{"compound": "CdInPSe", "space_group": "R3m, rhombohedral", "method": "DFT (PBEsol)", "m_e* [m_0]": 0.04}
{"compound": "RbMnI3", "space_group": "P63/mmc, hexagonal", "method": "TASK", "maximum site-projected spin moment [μB]": 4.507}
{"compound": "Ti4Fe5Ga", "space_group": "P4/mmm, tetragonal", "system": "(101) slab, 5.7 Å thick layer", "method": "r2SCAN meta-GGA", "remark": "doubtful", "magnetic moment per atom [Bohr magnetons per atom]": 0.65}
{"compound": "Ag2Te2Se", "space_group": "C2/m", "system": "(100) surface, 6.9 Å film", "method": "DFT (PBEsol)", "density of states within about 0.2 eV of the Fermi energy [states/eV per atom]": 0.643}